DFT results

Q: What does r²SCAN give for Pd6Al2P (P-62m)?
A: The mean net atomic charge of Pd from Bader analysis is -0.62 e, the mean net atomic charge of Al from Bader analysis is 1.84 e and the mean net atomic charge of P from Bader analysis is 0.00 e.

Q: What does HSE06 give for Er2Cu(SO4)2(TeO3)2 (P-1, triclinic) (remark: 4f levels left out)?
A: The calculated band gap is 4.34 eV.

Task: estimate the r²SCAN result for CaLa (P-3m1, trigonal).
Answer: formation energy from the elements 0.01 eV per atom

Q: What does r²SCAN give for Bi4Nb2O11 (P-1, triclinic)?
A: The single-crystal elastic constant C11 is 152 GPa, the single-crystal elastic constant C12 is 56.8 GPa, the single-crystal elastic constant C13 is 45.2 GPa, the single-crystal elastic constant C22 is 195 GPa, the single-crystal elastic constant C23 is 49.5 GPa and the single-crystal elastic constant C33 is 109 GPa.

Q: What does r2SCAN+rVV10 give for C30H34O2 (P-1, triclinic)?
A: The minimum carbon–hydrogen bond distance d_min is 1.09 Å, the minimum carbon–oxygen bond distance d_min is 1.22 Å and the distance between nearest carbon atoms is 1.39 Å.

Q: What does r2SCAN + spin-orbit coupling give for Cu3PSe4 (I-42m, tetragonal)?
A: The spin-orbit split-off energy is 0.15 eV, the VB spin splitting is 0.00 meV, the valence-band spin-splitting strength α_v is 0.14 eV Å, the conduction-band spin splitting is 0.00 meV and the coefficient α of the linear-in-k spin splitting in the conduction band is 0.13 eV Å.

Task: estimate the r²SCAN result for Na3TmSc2Se6 (C2/m).
Answer: splitting of the top two valence bands 0.00 eV

Task: estimate the r²SCAN result for YFe2P2 (I4/mmm, tetragonal).
Answer: interband part of Im ε(ω) at a photon energy of 0.5 eV 51, interband part of Im ε(ω) at a photon energy of 0.75 eV 38, interband part of Im ε(ω) at a photon energy of 1 eV 26, interband part of Im ε(ω) at a photon energy of 1.25 eV 21, interband part of Im ε(ω) at a photon energy of 1.5 eV 22 and interband part of Im ε(ω) at a photon energy of 2 eV 16

Q: What does r2SCAN+rVV10 give for CuHPO3·2H2O (P2_1/c, monoclinic)?
A: The maximum spin moment within an atomic sphere is 0.73 μ_B and the stabilization energy of the best altermagnetic state over the best competing magnetic state is -0.6 meV per magnetic atom.

Q: What does r²SCAN give for Sc3Au9Zn2 (Immm)?
A: The g(E_F) is 0.46 per eV per atom.

Task: estimate the r²SCAN result for YCoGe2 (Immm, orthorhombic).
Answer: unscreened Drude ħω_p 2.84 eV, unscreened plasma energy (minimum over polarisation directions) 1.65 eV, lowest plasmon frequency 16.97 eV, solar absorptance of an opaque sample 50 %, daylight transmission at 10 nm thickness 26 % and spectral extent of optical hyperbolicity 0.00 eV

Q: What does r²SCAN give for CuGaRhS4 (P4_122, tetragonal)?
A: The g(E_F) is 0.88 per eV per atom.

Q: What does r2SCAN+U give for K3NiNp2O9 (P3m1, trigonal)?
A: The electron occupation of the 5f subshell per neptunium atom is 3.5, the VBM-referenced center of mass of the occupied Np 5f partial DOS is -1.99 eV, the electron occupation of the 2p subshell per oxygen atom is 4.7 and the VBM-referenced center of mass of the occupied O 2p partial DOS is -2.26 eV.

Q: What does HSE06 give for AgAuNb2Se4 (P-3m1, trigonal)?
A: The calculated band gap with SOC is 0.00 eV.

Task: estimate the r²SCAN result for BaWN3 (C2/m).
Answer: energy above hull (E_hull) 46 meV per atom, energy of cohesion 5.66 eV per atom, mass per unit volume 7.14 g/cm³ and heat of formation with spin-orbit effects included -0.772 eV per atom

Task: estimate the r²SCAN result for RbCoZrS3 (P2_1/m, monoclinic).
Answer: m_h* along b 2.2 m0, effective hole mass along a direction tilted 19° from the normal to the a–b plane 29 m0 and effective hole mass along a direction 19° from the a axis 35 m0